Computed values

tetragonal EuFr$_{2}$H$_{4}$ (I4/mmm); r2SCAN+rVV10; m$_{e}$* 0.57 m₀